Simulation summary

Mg2ZnSnO4 (space group #12)
functional: HSE06
remark: doubtful: it includes the strain energy of another functional's geometry
ΔE_f: -1.78 eV/atom

MnNi6Mg (space group #187)
functional: PBEsol
ΔE_f: -0.05 eV/atom

Sr2Ir2Al7Cd (space group #10)
functional: r2SCAN
ΔE_f: -0.52 eV/atom

Nb2SnO6 (space group #15)
functional: HSE06
remark: doubtful: it includes the strain energy of another functional's geometry
ΔE_f: -2.49 eV/atom

V6PtAl (space group #200)
functional: HSE06
remark: doubtful: it includes the strain energy of another functional's geometry
ΔE_f: -0.40 eV/atom

AlGa (space group #166)
functional: MACE-MPA-0 (machine-learned potential)
ΔE_f: 0.02 eV/atom

Hg2Mg2SeTe3 (space group #156)
functional: PBEsol
ΔE_f: -0.48 eV/atom

CCl2F2 (space group #43)
functional: rev-vdW-DF2
ΔE_f: -1.06 eV/atom

RaNiCl6 (space group R-3m)
functional: r2SCAN
ΔE_f: -1.39 eV/atom

CoFe7 (space group #225)
functional: optB86b-vdW
remark: doubtful: it includes the strain energy of another functional's geometry
ΔE_f: 0.17 eV/atom

AuZn2Ga (space group #123)
functional: PBEsol+D3(BJ)
ΔE_f: -0.14 eV/atom

CrWP8 (space group C2)
functional: MS-PBEl
remark: doubtful: it includes the strain energy of another functional's geometry
ΔE_f: -0.22 eV/atom

Na2MgHgF6 (space group #146)
functional: PBEsol
ΔE_f: -2.55 eV/atom

NaCaSbCl6 (space group #149)
functional: MS2
remark: doubtful: it includes the strain energy of another functional's geometry
ΔE_f: -1.69 eV/atom

Sc3Ga (space group #139)
functional: rMS-RPBEl
ΔE_f: -0.27 eV/atom

MgCdGe2O4 (space group Pmm2)
functional: rSCAN
remark: doubtful: it includes the strain energy of another functional's geometry
ΔE_f: -1.45 eV/atom